Within DFT-PBEsol, HfNbV2O8 (#12) (ferromagnetic configuration) is found to have a magnetization M of 0.2 μB per atom.
Within DFT (LDA), BaCoSO (#63) (uniaxial [010] strain of +2.25%) is found to have a magnetization M of 0.7 μB per atom.
tetragonal La2CoO4 (I4/mmm) (+1% biaxial strain in the (110) plane) was studied in DFT-PBE, where its magnetization M equals 0.2 μB per atom.
perovskite TlCrO3 was studied in DFT-r2SCAN, where its magnetization M equals 0.0 μB per atom.
Within AM05, Sr2RuFeO6 (#225) is found to have a magnetization M of 0.6 μB per atom.
Within WC, CdCoO3 (#123) (8 GPa) is found to have a magnetization M of 0.5 μB per atom.
Within DFT-PBEsol, TiSiCSn (#25) is found to have a magnetization M of 0.3 μB per atom.
DyPtBi (#216) (under biaxial strain of -2.25% in the (001) plane, other dimensions fixed) was studied in DFT-PBE (remark: doubtful: the cells may be in different spin or electronic states, so their differences needn't come from the stated change), where its magnetization M equals 1.6 μB per atom.
Within DFT-PBE, Fe14CoNi (#65) (-1% isotropic strain within the (001) plane) is found to have a magnetization M of 2.3 μB per atom.
Eu2CoC4 (#72) was studied in PBE+U, where its magnetization M equals 2.0 μB per atom.
Fe3Ni3Si2 (Pmmm) (-2% biaxial strain in the (100) plane) was studied in DFT-PBEsol, where its magnetization M equals 0.8 μB per atom.
Fe5Co3Pt2 (#123) (-3% isotropic strain within the (001) plane) was studied in DFT-PBEsol, where its magnetization M equals 1.9 μB per atom.